DFT results

With GGA-PBEsol, we obtain for the (110) surface of Y2CoAg (P4/mmm) (7.1 Å film) (remark: doubtful) a density of electronic states g(E) within roughly 0.2 eV on either side of the Fermi level of 0.839 states/eV per atom. Calculations on LaPtGeSi (P21/m) with vdW-DF3-opt2 yield a density of electronic states g(E) within roughly 0.2 eV on either side of the Fermi level of 0.361 states/eV per atom. With HSE, we obtain for the (001) face of Al2CoHf (Cmcm) (16.5-Å-thick slab) a density of electronic states g(E) within roughly 0.2 eV on either side of the Fermi level of 0.262 states/eV per atom. Calculations on the (100) face of InPd2SrSi (P4/nmm) (6.5-Å-thick slab) with HISS yield a density of electronic states g(E) within roughly 0.2 eV on either side of the Fermi level of 0.394 states/eV per atom. With r²SCAN, we obtain for the (010) face of MoV3 (Cmcm) (8.4-Å-thick slab) a density of electronic states g(E) within roughly 0.2 eV on either side of the Fermi level of 1.242 states/eV per atom. Calculations on the (0001) face of Rh3V (P63/mmc) (6.4-Å-thick slab) with r²SCAN+rVV10 yield a density of electronic states g(E) within roughly 0.2 eV on either side of the Fermi level of 1.148 states/eV per atom. With r²SCAN+rVV10, we obtain for the (010) face of NiTa2Ge (P21/m) (3.6-Å-thick slab) a density of electronic states g(E) within roughly 0.2 eV on either side of the Fermi level of 0.767 states/eV per atom. Calculations on the (100) surface of Au5Cu4Ga2 (C2/m) (8.5 Å film) with optB88-vdW yield a density of electronic states g(E) within roughly 0.2 eV on either side of the Fermi level of 0.285 states/eV per atom. With r²SCAN, we obtain for a (0001) thin film of Ga2Mg (thickness ≈ 10 Å) (remark: doubtful) a density of electronic states g(E) within roughly 0.2 eV on either side of the Fermi level of 0.373 states/eV per atom. Calculations on the (101) surface of Fe2PtPdNi2 (P4/mmm) (7.7 Å film) with HSE12s (remark: doubtful: the run may have ended in a false, metastable or unconverged electronic or spin state) yield a density of electronic states g(E) within roughly 0.2 eV on either side of the Fermi level of 0.324 states/eV per atom, an electron spin polarization in an energy window around EF of -21.53 % and a maximum site-projected spin moment of 3.528 μ_B. With HSE03, we obtain for the (001) surface of Mg5Pd6Sn (P2/m) (13.2 Å film) a density of electronic states g(E) within roughly 0.2 eV on either side of the Fermi level of 0.334 states/eV per atom. Calculations on the (100) face of NiCoLaP2 (I-4m2) (7.6-Å-thick slab) with HSE yield a density of electronic states g(E) within roughly 0.2 eV on either side of the Fermi level of 0.235 states/eV per atom, an electron spin polarization in an energy window around EF of 47.08 % and a maximum site-projected spin moment of 1.704 μ_B.